DFT results

MgCdZnSe3 (P3m1, no. 156) / PBEsol (remark: without LO-TO splitting) / highest Γ-point phonon frequency: 299 1/cm
Hf2CN (Fd-3m, no. 227) / PBE (remark: doubtful: it includes the strain energy of another functional's geometry) / energy per atom referenced to the R-3m atomic arrangement: 0.251 meV per atom
PdPt2NiSi4 (Pm, no. 6) / LDA / DOS near EF (about ±0.2 eV): 0.296 states/eV per atom
HAlO2 (Pmn21, no. 31) / PBEsol (remark: doubtful) / static dielectric constant: 12
Ga2YN3 (Immm, no. 71) / PBE / density: 6.456 g/cm3 / mean nearest-neighbor separation: 2.146 Å / lattice constant a: 3.148 Å / b lattice parameter: 4.723 Å / cell length c: 9.356 Å / average Ga-site bond length (6 nearest neighbors): 2.226 Å
Sn3Ge7 (R3m) / PBEsol (remark: doubtful) / DOS near EF (about ±0.2 eV): 0.060 states/eV per atom
IGZO (R3m, no. 160), uniaxial strain ∥ [0001]: -3% / PET-OMAD-S (machine-learned potential) / strain energy Es: 5.744 meV per atom / applied uniaxial stress (σ > 0 for tension): -5.139 GPa
Hf2S3Te (Ima2) / MACE-MPA-0 (machine-learned potential) / G_VRH: 22.09 GPa / VRH Young's modulus: 55.06 GPa / ν (Hill average): 0.246 / longitudinal sound velocity vl (polycrystalline): 3.218 km/s / isotropic aggregate VS: 1.867 km/s / Debye characteristic temperature from elastic data: 210.0 K